Computed values

[DFT-PBE] tetragonal TiBa₃O₅ [#140]: computed direct gap E_g,dir = 2.783 eV
[DFT (LDA)] cubic K₂SeBr₆ [#225], +2% uniaxial strain along [110], other dimensions held: computed direct gap E_g,dir = 1.723 eV
[hybrid DFT (HSE06)] hexagonal ScInZn₄O₇ [#194], on the lattice of Zn4InGaO7: computed direct gap E_g,dir = 2.998 eV
[hybrid DFT (HSE06)] trigonal Mo₄SSeTe₆ [#156]: computed direct gap E_g,dir = 0.310 eV
[DFT-PBE] orthorhombic W₂Pb₆O₁₀Br₃Cl [#38], +2% uniaxial strain along [001], other dimensions held: computed direct gap E_g,dir = 2.597 eV
[DFT-PBE] tetragonal HgNa₂I₄ [#82], -2% biaxial strain in the (001) plane: computed direct gap E_g,dir = 2.307 eV
[hybrid DFT (HSE06)] tetragonal TiSnBa₂O₆ [#123], -3% biaxial strain in the (001) plane, other dimensions held: computed direct gap E_g,dir = 3.576 eV
[DFT-PBEsol] wurtzite AlN [P63mc], +1% biaxial strain in the (10-10) plane: computed direct gap E_g,dir = 3.892 eV [expt.: unstrained AlN (wurtzite, P63mc): band gap 6.2 eV (300 K, direct)]
[hybrid DFT (HSE06)] LaAl3O6 [P3m1]: computed direct gap E_g,dir = 3.927 eV
[DFT-PBE] cubic PbCsF₃ [#221], +1% uniaxial strain along [111]: computed direct gap E_g,dir = 2.865 eV
[DFT (r2SCAN)] monoclinic SnZrGe₄Si₂O₁₆ [#8], -2.4% uniaxial strain along [001]: computed direct gap E_g,dir = 2.989 eV
[hybrid DFT (HSE06)] cubic perovskite TiCaO₃: computed direct gap E_g,dir = 3.836 eV [expt.: TiCaO3 (orthorhombic perovskite, Pnma): smallest direct gap 3.5 eV (Gamma-Gamma, approximate)]
[DFT-PBE] tetragonal Ge₂HfSnO₆ [#123]: computed direct gap E_g,dir = 1.625 eV
[DFT-PBEsol] monoclinic SnCeO₄ [#15]: computed direct gap E_g,dir = 1.897 eV
[hybrid DFT (HSE06)] rhombohedral CoAgO₂ [#166], +3% shear strain between [0001] and [11-20]: computed direct gap E_g,dir = 3.452 eV
[HSE06@PBE] SnSiGeO6 [P1], -3% biaxial strain in the (001) plane: computed direct gap E_g,dir = 5.068 eV